DFT results

According to transition-state theory on HSE06-D3(BJ)//r2SCAN+rVV10, the reaction B-O-H* + GaMe3 → B-O-GaMe2* + CH4 (next cycle's ligand exchange; following O-H* + BCl3 → O-BCl2* + HCl and then O-BCl2* + H2O → O-BCl(OH)* + HCl and then O-BCl(OH)* + H2O → O-B(OH)2* + HCl; the grafted B is bonded to one O of the surface) on α-cristobalite SiO2(101) surface with 4.9 single silanol groups/nm² (simulation box cross-sectional area: 1.63 nm2) (remark: r2SCAN+rVV10 missed its lab check on barriers) has a log_10 r for barrier crossing from the gas phase (r in s⁻¹ per unoccupied site, p = 1 Torr, T = 100 °C) of -3.0, a log_10 r for barrier crossing from the gas phase (r in s⁻¹ per unoccupied site, p = 1 Torr, T = 200 °C) of -2.4, a log_10 r for barrier crossing from the gas phase (r in s⁻¹ per unoccupied site, p = 1 Torr, T = 300 °C) of -2.0, a log_10 r for barrier crossing from the gas phase (r in s⁻¹ per unoccupied site, p = 1 Torr, T = 400 °C) of -1.6, a base-10 log of the elementary-step rate constant, in s⁻¹, from the adsorbed initial state at 100 °C of -0.5 and a base-10 log of the elementary-step rate constant, in s⁻¹, from the adsorbed initial state at 200 °C of 2.3.